Crystal, Symmetry, Case, Theory, Remark, Result
β-Si3N4 (0001) with surface densities of 6.0 nm⁻² for NH2 and 6.0 nm⁻² for NH, -, "N atom (in H8NSi3; bonded to 3 Si) of the adsorbed product of the step N-H* + SiH3(NSi2H6) → N-SiH2(NSi2H6)* + H2, surface coverage 0.67 nm⁻²", r2SCAN ΔSCF on r2SCAN+rVV10 geometries, not checked against measurements; the product may have lower forms, "N 1s binding energy shift relative to N bonded to 3 Si in gas-phase SiH3(NSi2H6) -1.61 eV; ΔBE_initial(N 1s) vs. N bonded to 3 Si in SiH3(NSi2H6)(g) -0.62 eV; N 1s BE shift due to final-state effects, referenced to N with 3 bonded Si neighbors in SiH3(NSi2H6) vapor -0.99 eV"
pristine Rh(111), -, "N atom (bonded to 2 H and C, and to Rh of the surface) of intact adsorbed tBuNH2, surface coverage 1.01 nm⁻²", PBEsol ΔSCF on r2SCAN+rVV10 geometries, not checked against measurements, "core-level N 1s binding-energy shift (relative to N bonded to 2 H and C in gaseous tBuNH2, after adding the adsorbate-free surface's work function) 0.23 eV"
Si3N4 on polar-face Al0.25Ga0.75N, -, N atom (bonded to 2 Al at 1.84 to 1.94 Å and 2 Ga at 1.90 to 1.91 Å; 4.6 Å from the defect's centre; 1.3 Å into the Al0.25Ga0.75N from the interface at the N face (000-1) of Al0.25Ga0.75N) at an N vacancy (charge +3; 5.8 Å into the Al0.25Ga0.75N from the interface at the N face (000-1) of Al0.25Ga0.75N) in a stack, r2SCAN ΔSCF on HSE06 geometries, atoms' shifts narrowly missed their lab check; one small model of the interface, N 1s core-level shift relative to the mean binding energy inside defect-free Al0.25Ga0.75N 0.71 eV
hydroxylated monoclinic ZrO2 (-111) facet with 4.5 μ-OH groups per nm², -, "N atom (bonded to H, C and Si, and to Zr of the surface) of intact adsorbed SiH2(NHtBu)2, surface coverage 0.75 nm⁻²", HSE06 ΔSCF on r2SCAN+rVV10 geometries, not checked against measurements; a bond of the surface opens, "core-level N 1s binding-energy shift (relative to N bonded to H, C and Si in gaseous SiH2(NHtBu)2) -0.48 eV"
gallium nitride, -, "Sc atom occupying a Ga lattice site complexed with a Si atom occupying a Ga lattice site, charge +1, atom: N with 1 Si at 1.75 Å, 2 Ga at 1.99 to 2.00 Å and 1 Sc at 2.12 Å, 1.8 Å from the defect", r2SCAN ΔSCF, such values missed their lab check, "N 1s XPS chemical shift relative to the defect-free host 0.49 eV; initial-state component of the nitrogen 1s XPS chemical shift, referenced to the defect-free host 0.30 eV; final-state relaxation contribution to the N 1s BE shift from the perfect-lattice value 0.19 eV"
clean Ge(100)-p(2×2) with buckled dimers, -, "N atom (bonded to N and C, and to Ge of the surface) of intact adsorbed benzotriazole, surface coverage 0.78 nm⁻²", HSE06 ΔSCF on r2SCAN+rVV10 geometries, "not checked against measurements; less sure, as electrons probably drifted into a level that the hole pulls down", core-level N 1s binding-energy shift (relative to N bonded to N and C in gaseous benzotriazole) 0.47 eV
"gaseous 1,2,4-triazole", -, "N atom (bonded to H, C and N), isolated molecule", CCSD(T) with a fixed core hole on r2SCAN+rVV10 geometries, -, N 1s binding energy shift relative to N bonded to 3 H in gas-phase NH3 2.13 eV
Si3N4 on polar-face GaN, -, N atom (bonded to 1 H at 1.01 Å and 2 Si at 1.68 to 1.72 Å; 1.5 Å from the defect's centre; 4.8 Å into the amorphous Si3N4 from the interface at the Ga face (0001) of GaN) at an N vacancy (charge +3; 3.7 Å into the amorphous Si3N4 from the interface at the Ga face (0001) of GaN) in a stack, PBEsol ΔSCF on HSE06 geometries, atoms' shifts narrowly missed their lab check; one small model of the interface; includes a wider rearrangement of the stack; a bond of the stack has broken; a lower structure may be missing; includes this model's interface dipole, "N 1s core-level shift relative to the mean binding energy inside defect-free GaN 1.61 eV; ΔE_init(N 1s) relative to the mean binding energy inside defect-free GaN 0.51 eV; screening contribution to the N 1s core-level shift, referenced to the average inside the GaN without the defect 1.10 eV"
amorphous InGaZnO4 with 6.9 OH per nm², -, "N atom (in C2H7GaNO; bonded to 2 C and Ga, and to Ga of the surface) of the adsorbed product of the step O-Ga(NMe2)2* + H2O → O-Ga(NMe2)(OH)* + HNMe2 (earlier: Ga(NMe2)3 monomer binds at O-H and loses NMe2 as HNMe2), coverage 0.86 per nm²", r2SCAN ΔSCF on r2SCAN+rVV10 geometries, "not checked against measurements; one small patch, and a learned potential made the glass; the surface is metastable, as it has a lower form; the product may have lower forms", core-level N 1s binding-energy shift (relative to N bonded to 2 C and Ga in gaseous Ga(NMe2)3) 0.48 eV; initial-state part of the N 1s shift (relative to N bonded to 2 C and Ga in gaseous Ga(NMe2)3) 1.49 eV; final-state (screening) part of the N 1s shift (relative to N bonded to 2 C and Ga in gaseous Ga(NMe2)3) -1.01 eV
monoclinic HfO2, P21/c, "Sn on Hf's site next to interstitial N, charge +1, atom: N with 2 O at 1.46 to 1.52 Å and 2 Hf at 2.15 to 2.43 Å, part of the defect", HSE06 ΔSCF on r2SCAN geometries, such values missed their lab check, N 1s binding energy minus that of nitrogen substituting for oxygen in charge state -1 5.69 eV
α-cristobalite SiO2(101) surface with 4.9 single silanol groups per nm², -, "N atom (in C10H26MoN3O; bonded to 2 C and Mo) of the adsorbed product of the step O-Mo(NtBu)2(NMe2)* + H2O → O-Mo(NtBu)(NHtBu)(NMe2)(OH)* (earlier: Mo(NtBu)2(NMe2)2 binds at O-H and loses NMe2 as HNMe2), surface coverage 0.61 nm⁻²", HSE06 ΔSCF on r2SCAN+rVV10 geometries, not checked against measurements; the product may have lower forms, N 1s ΔEB vs. gas-phase Mo(NtBu)2(NMe2)2 N bonded to 2 C and Mo 1.16 eV
clean (100) surface of MgO, -, "N atom (bonded to 2 C and Hf) of intact adsorbed Hf(NEtMe)4, surface coverage 0.71 nm⁻²", PBEsol ΔSCF on r2SCAN+rVV10 geometries, not checked against measurements, N 1s BE shift with respect to N attached to 2 C and one Hf in gas-phase tetrakis(ethylmethylamino)hafnium -1.00 eV
BN, F-43m, "S on N's site next to a vacancy of B, charge -2, atom: N with 3 B at 1.47 Å, 1.7 Å from the defect", PBEsol ΔSCF on r2SCAN geometries, such values missed their lab check, N 1s XPS chemical shift relative to the defect-free host -3.49 eV
pristine Mo(110), -, "N atom (bonded to 2 H and C, and to Mo of the surface; donating an H bond to O) of intact adsorbed (3-aminopropyl)triethoxysilane, surface coverage 0.65 nm⁻²", PBEsol ΔSCF on r2SCAN+rVV10 geometries, not checked against measurements, "core-level N 1s binding-energy shift (relative to N bonded to 2 H and C in gaseous APTES, after adding the adsorbate-free surface's work function) 0.24 eV"
alpha-alumina, -, "Ga atom occupying an Al lattice site complexed with a N atom occupying an O lattice site, charge +3, atom: N with 2 O at 1.49 to 1.51 Å and 3 Al at 2.09 to 2.28 Å, part of the defect", HSE06 ΔSCF on r2SCAN geometries, such values missed their lab check, N 1s binding energy minus that of nitrogen substituting for oxygen in charge state -1 9.00 eV
Si3N4 on Si(001), -, N atom (bonded to 3 Si at 1.72 to 1.94 Å; 2.5 Å from the defect's centre; 0.8 Å into the amorphous Si3N4 from the interface) at interstitial H (charge -1; 1.0 Å into the Si from the interface) in a stack, HSE06 ΔSCF, atoms' shifts narrowly missed their lab check; one small model of the interface, ΔBE(N 1s) vs. the interior mean of defect-free amorphous Si3N4 -1.43 eV
aluminum nitride, -, "Ca atom occupying an Al lattice site complexed with a Ti atom occupying an Al lattice site, charge 0, atom: N with 1 Ti at 1.85 Å, 2 Al at 1.87 Å and 1 Ca at 2.23 Å, 1.9 Å from the defect", PBEsol ΔSCF on r2SCAN geometries, such values missed their lab check, N 1s XPS chemical shift relative to the defect-free host -0.24 eV
pristine Cu(100), -, "N atom (in C6H18N3Ti; bonded to 2 C and Ti; one of 2 alike) of the adsorbed product of the step Ti(NMe2)4 → Ti(NMe2)3* + NMe2*, surface coverage 0.99 nm⁻²", RPBE ΔSCF on r2SCAN+rVV10 geometries, not checked against measurements; the product may have lower forms, N 1s BE shift vs. N bonded to 2 C and Ti in Ti(NMe2)4(g) (adsorbate-free surface WF added) -0.27 eV
4H-silicon carbide, -, "Be atom occupying a Si lattice site complexed with a N atom occupying a C lattice site, 4H polytype, charge -1, on the Si site with 4 C at 1.89 to 1.90 Å and the C site with 4 Si at 1.88 to 1.90 Å, atom: N with 3 Si at 1.82 Å and 1 Be at 2.09 Å, part of the defect", r2SCAN ΔSCF, such values missed their lab check, N 1s binding energy minus that of nitrogen substituting for carbon in charge state +1 -1.69 eV; initial-state N 1s binding-energy shift with respect to the N_C defect with charge +1 -1.82 eV; core-hole screening contribution to the N 1s binding-energy shift with respect to substitutional N_C with charge +1 0.13 eV
Al2SiO5-covered GaN(0001), -, N atom (bonded to 3 Ga at 1.94 to 1.95 Å and 1 Ge at 2.02 Å; bonded to the added Ge; 1.6 Å into the GaN from the interface at the Ga face (0001) of GaN) at a Ga dangling bond (backed by three N) with Ge in place of the Ga (charge 0; 0.6 Å into the GaN from the interface at the Ga face (0001) of GaN) in a stack, PBEsol ΔSCF on HSE06 geometries, atoms' shifts narrowly missed their lab check; one small model of the interface, "N 1s core-level shift relative to the mean binding energy inside defect-free GaN -0.09 eV; ΔE_init(N 1s) relative to the mean binding energy inside defect-free GaN -0.04 eV; screening contribution to the N 1s core-level shift, referenced to the average inside the GaN without the defect -0.05 eV"
α-tin monoxide, -, "N atom occupying an O lattice site complexed with an O vacancy defect, charge -1, atom: N with 4 Sn at 2.15 to 2.20 Å and 3 O at 2.77 to 2.78 Å, part of the defect", HSE06 ΔSCF on r2SCAN geometries, such values missed their lab check, N 1s binding energy minus that of nitrogen substituting for oxygen in charge state -1 0.12 eV
"Si0.5Ge0.5(100) with Si–OH and Ge–H on every dimer, alternating sides along the dimer row", -, "N atom (in C11H24N3Zr; bonded to 2 C and Zr; one of 2 alike) of reacted ZrCp(NMe2)3 (turned into C11H24N3Zr (with H from the slab, on O)), surface coverage 0.82 nm⁻²", r2SCAN ΔSCF on r2SCAN+rVV10 geometries, not checked against measurements; one random arrangement of the alloy; other products may be lower, "N 1s BE shift relative to the average over 3 N atoms with 2 C and one Zr neighbor in free ZrCp(NMe2)3 molecules -1.05 eV; initial-state part of the N 1s shift (relative to N bonded to 2 C and Zr in gaseous ZrCp(NMe2)3, a mean over 3 such atoms) 0.19 eV; final-state (screening) part of the N 1s shift (relative to N bonded to 2 C and Zr in gaseous ZrCp(NMe2)3, a mean over 3 such atoms) -1.24 eV"
Al2O3-covered GaN(0001), -, N atom (bonded to 3 N at 1.52 to 1.54 Å; 0.2 Å from the defect's centre; 6.0 Å into the GaN from the interface at the Ga face (0001) of GaN) at a Ga vacancy (charge +3; 6.1 Å into the GaN from the interface at the Ga face (0001) of GaN) in a stack, HSE06 ΔSCF, atoms' shifts narrowly missed their lab check; one small model of the interface; the glass has partly ordered; atoms move off their sites, N 1s core-level shift relative to the mean binding energy inside defect-free GaN 5.05 eV
monoclinic HfO2(010) between TiN(001) electrodes, -, N atom (bonded to 5 Ti at 2.04 to 2.09 Å; 2.7 Å from the defect's centre; 2.2 Å into the electrode from the electrode's outer plane) at Si on Ti's site (0.5 Å outside the electrode's outer plane) in a stack, PBEsol ΔSCF on r2SCAN geometries, "atoms' shifts narrowly missed their lab check; one small model of the interface; the stack has a lower, rebuilt form", "defect-induced shift in the N 1s binding energy of the same atom -0.43 eV; N 1s core-level shift in the initial-state approximation, with respect to the same atom in the absence of the defect -0.42 eV; screening part of the defect-induced N 1s core-level shift (same atom, with vs. without the defect) -0.01 eV"
SiO2 film on Si3N4, -, "N atom (bonded to 1 N at 1.49 Å, 2 Si at 1.81 to 1.88 Å and 1 Al at 1.97 Å; bonded to the added Al; 2.7 Å into the amorphous Si3N4 from the interface) at a Si dangling bond (backed by three N) with Al in place of the Si (charge +2; 1.4 Å into the amorphous Si3N4 from the interface) in a stack", PBEsol ΔSCF on HSE06 geometries, atoms' shifts narrowly missed their lab check; one small model of the interface; atoms move off their sites, ΔBE(N 1s) vs. the interior mean of defect-free amorphous Si3N4 3.52 eV; initial-state contribution to the N 1s core-level shift relative to the mean line position inside defect-free amorphous Si3N4 3.62 eV; screening contribution to the N 1s binding-energy shift with respect to the average inside the a-Si3N4 without the defect -0.10 eV
pristine Ir(111), -, "N atom (in C6H18N3Ti; bonded to 2 C and Ti, and to Ir of the surface; one of 2 alike) of the adsorbed product of the step Ti(NMe2)4 → Ti(NMe2)3* + NMe2*, surface coverage 0.98 nm⁻²", r2SCAN ΔSCF on r2SCAN+rVV10 geometries, not checked against measurements; the product may have lower forms, "N 1s BE shift vs. N bonded to 2 C and Ti in Ti(NMe2)4(g) (adsorbate-free surface WF added) 1.31 eV; initial-state part of the N 1s shift (relative to N bonded to 2 C and Ti in gaseous Ti(NMe2)4, after adding the adsorbate-free surface's work function) 3.58 eV; final-state (screening) part of the N 1s shift (relative to N bonded to 2 C and Ti in gaseous Ti(NMe2)4, after adding the adsorbate-free surface's work function) -2.27 eV"
α-quartz germanium dioxide, -, "N atom occupying an O lattice site complexed with a P atom occupying a Ge lattice site, charge 0, atom: N with 1 P at 1.54 Å and 1 Ge at 1.76 Å, part of the defect", HSE06 ΔSCF on r2SCAN geometries, such values missed their lab check, N 1s binding energy minus that of nitrogen substituting for oxygen in charge state -1 1.38 eV
gallium arsenide, -, "N atom occupying an As lattice site complexed with a Te atom occupying an As lattice site, charge +1, atom: N with 4 Ga at 2.03 to 2.08 Å, part of the defect", r2SCAN ΔSCF, such values missed their lab check; one k-point can split like atoms by about 0.3 eV, N 1s binding energy minus that of nitrogen substituting for arsenic in charge state 0 0.28 eV; initial-state N 1s binding-energy shift with respect to the N_As defect with charge 0 0.28 eV; core-hole screening contribution to the N 1s binding-energy shift with respect to substitutional N_As with charge 0 0.00 eV
clean (001)-oriented C54 TiSi2 surface, -, "N atom (in C9H24N3Ti; bonded to 2 C and Ti; one of 2 alike) of reacted Ti(NEtMe)4 (split into C9H24N3Ti (on Si and Ti) and C3H8N (on Ti)), surface coverage 0.64 nm⁻²", r2SCAN ΔSCF on r2SCAN+rVV10 geometries, "not checked against measurements; the thin slab distorts; the surface is metastable, as it has a lower form; other products may be lower", "core-level N 1s binding-energy shift (relative to N bonded to 2 C and Ti in gaseous Ti(NEtMe)4, after adding the adsorbate-free surface's work function) -1.04 eV; initial-state part of the N 1s shift (relative to N bonded to 2 C and Ti in gaseous Ti(NEtMe)4, after adding the adsorbate-free surface's work function) 0.75 eV; final-state (screening) part of the N 1s shift (relative to N bonded to 2 C and Ti in gaseous Ti(NEtMe)4, after adding the adsorbate-free surface's work function) -1.79 eV"
orthorhombic-phase Hf0.5Zr0.5O2 with TiN(111) top and bottom electrodes and 5.6 O atoms added per nm², -, N atom (bonded to 5 Ti at 2.05 to 2.16 Å and 1 La at 2.42 Å; bonded to the added La; 1.1 Å into the electrode from the electrode's outer plane that the polarization points towards) at La on Ti's site (0.3 Å outside the electrode's outer plane that the polarization points towards) in a stack, LAK ΔSCF on r2SCAN geometries, atoms' shifts narrowly missed their lab check; one small model of the interface; the oxide has a head-to-head domain wall, defect-induced shift in the N 1s binding energy of the same atom -0.57 eV
"Si(100)-(2×1), with one F on each dimer atom", -, "N atom (bonded to 2 C and Ta, and to Si of the surface) of intact adsorbed Ta(NMe2)5, coverage 0.85 per nm²", r2SCAN ΔSCF on r2SCAN+rVV10 geometries, "not checked against measurements; at best metastable, as a reacted form is lower", "N 1s core-level shift vs. N bonded to 2 C and Ta in gas-phase Ta(NMe2)5, averaged over 5 such atoms 2.22 eV; initial-state effect on the N 1s CLBE shift, referenced to N bonded to 2 C and Ta in Ta(NMe2)5 vapor, mean over 5 such atoms 3.64 eV; screening part of the nitrogen 1s chemical shift, ref. N bound to 2 C and Ta in gaseous PDMAT, averaged over 5 such atoms -1.42 eV"
(111) surface of TiN with a full NH overlayer where the next nitrogen layer would lie, -, "N atom (in C6H18N3Ti; bonded to 2 C and Ti; accepting an H bond from N; one of 2 alike) of the adsorbed product of the step N-Ti(NEtMe)3* + NH3 → N-Ti(NH2)(NEtMe)2* + HNEtMe (earlier: Ti(NEtMe)4 binds at N-H and loses NEtMe as HNEtMe), surface coverage 1.08 nm⁻²", r2SCAN ΔSCF on r2SCAN+rVV10 geometries, not checked against measurements; an idealized termination; the product may have lower forms; the hole is probably overscreened in this small cell, "core-level N 1s binding-energy shift (relative to N bonded to 2 C and Ti in gaseous Ti(NEtMe)4, after adding the adsorbate-free surface's work function) -2.28 eV; final-state (screening) part of the N 1s shift (relative to N bonded to 2 C and Ti in gaseous Ti(NEtMe)4, after adding the adsorbate-free surface's work function) -1.53 eV"